Computed values

## α-cristobalite SiO2(101) with 2.4 OSiMe3 and 2.4 OH per nm², surface Si atom (bonded to O and 2 C, and to F of the adsorbate; 1.5 Å below the adsorbate-free surface's top heavy atom) beside reacted XeF2 (split into Xe (with no bond to the surface), F (on Si) and CH3F (with CH3 from the slab, with no bond to the surface)), coverage 0.61 per nm²
r²SCAN+rVV10 results
remark: one of several forms of this termination; other products may be lower
Si-O bond distance: 1.65 angstrom
Si-C bond distance: 1.85 angstrom
bond length between surface Si and adsorbate F: 1.60 angstrom

## Si₀.₅Ge₀.₅(100) with Si–OH and Ge–H on every dimer, alternating sides along the dimer row, surface Si atom (bonded to O, Si and Ge, and to C of the adsorbate; 1.4 Å below the adsorbate-free surface's top heavy atom) beside reacted InMe3 (split into C2H6In (on Ge and O) and CH3 (on Si)), coverage 0.82 per nm²
r²SCAN+rVV10 results
remark: one random arrangement of the alloy; other products may be lower
Si-O bond distance: 1.66 angstrom
Si–Si bond length: 2.37 angstrom
Si-Ge bond distance: 2.38 angstrom
bond length between surface Si and adsorbate C: 1.86 angstrom